r2SCAN meta-GGA run on Sc3Rh2Pt (P4/mmm), -3% biaxial strain in the (001) plane finished: atomic volume = 16.6 A^3/atom
MACE-MPA-0 (machine-learned potential) run on Ba2ZrPdO6 (#225) finished: atomic volume = 14.4 A^3/atom